First-principles data

| Formula | Symmetry | Method | Result | experimental value |
|---|---|---|---|---|
| zinc-blende titanium monocarbide | - | GFN1-xTB (tight binding) | G_VRH 41.46 GPa; Hill Young's modulus EH 115.7 GPa; elastic constant C11 235.6 GPa; elastic constant C12 157.7 GPa; elastic constant C44 43.22 GPa; νH 0.395 | TiC (Fm-3m): shear modulus 192.9 GPa (isotropic average), Young's modulus 450 GPa (refractory fibre); TiC (cubic, Fm-3m): Poisson's ratio 0.199 (polycrystal, 293 K, isotropic average from single-crystal data) |
| Sn2PbSrO6 | Pmn2_1, orthorhombic | SevenNet-l3i5 (machine-learned potential) | G_VRH 67.43 GPa; Hill Young's modulus EH 174.8 GPa; largest normal-mode wavenumber at the simulation cell's Brillouin-zone center 668.3 cm-1; νH 0.296; polycrystalline P-wave velocity 5.571 km/s; shear sound speed (polycrystalline) 2.999 km/s | - |